First-principles data

Calculations on Ag2Sb2SeS5 (Cm, #8) with hybrid DFT (HSE06) (remark: doubtful: it includes the strain energy of another functional's geometry) yield a mixing energy relative to AgSbSe3 and AgSbS3 in the C2/m structure of 5.568 meV atom⁻¹.